* Pd₂CoNiSb₈ [#2]: PBEsol+DMFT long-time d-shell moment in the paramagnet (maximum over sites) 0.095 μ_B, max. d-shell μ_inst 1.343 μ_B, quasiparticle mass enhancement 1/Z 1.077
* ordered Ge₀.₈Si₀.₂ [#12], neutral Si antisite on the Ge site (Si_Ge) (site 3 of 4), Si-rich limit, 30-atom supercell: PET-MAD-S 1.6 (machine-learned potential) E_f 0.0 eV
* Sc₃Cu₃SiGe₂ [#157], Pt substitutional on Cu (Pt_Cu), site fraction 1/9: mBEEF (remark: doubtful: it includes the strain energy of another functional's geometry) substitution energy -1.5 eV
* Pd3Au3Ga2 [P-62m], Ni substituting for Pd, 1 in 9: r2SCAN unit-cell edge length a 6.975 Å, lattice parameter c 2.967 Å, average of the 12 shortest interatomic distances from the doping site 2.758 Å, ΔV_atom/V_atom -1.244 %
* BaAl₂Si₂(101) slab [#139], d_slab = 4.0 Å: PBEsol E_surf 1.0 J/m²
* ordered Sc₅Sb₁.₅As₁.₅ [#189], Sn substitutional on As (Sn_As), site fraction 1/6: PBEsol substitution energy 1.0 eV
* Zn₃Al₂Se₆ [#146], Bi substitutional on Se (Bi_Se) (site 1 of 4), site fraction 1/24: r²SCAN+rVV10 computed maximum gap around the Fermi energy 1.641 eV, computed gap between the highest occupied and lowest unoccupied levels 0.000 eV
* VRu₃Ge₂ [#123]: PBEsol bulk modulus K 244 GPa
* Al₂B₂N₃As [#8]: optB88-vdW density of states within about 0.2 eV of the Fermi energy 0.117 states/eV per atom
* Pb4SnSeTe4 [R-3m]: LDA computed smallest valence-to-conduction band gap at the same k-point 0.442 eV
* Hf5ZrC2P2 [Amm2]: HSEsol (remark: doubtful: it includes the strain energy of another functional's geometry) mixing enthalpy with respect to Cmcm Zr₃CP and Cmcm Hf₃CP 5.159 meV atom⁻¹
* stannite-type Cu₂HgSiTe₄, Bi substitutional on Cu (Bi_Cu), site fraction 1/8: HSE06 computed maximum gap around the Fermi energy 0.446 eV, computed gap between the highest occupied and lowest unoccupied levels 0.000 eV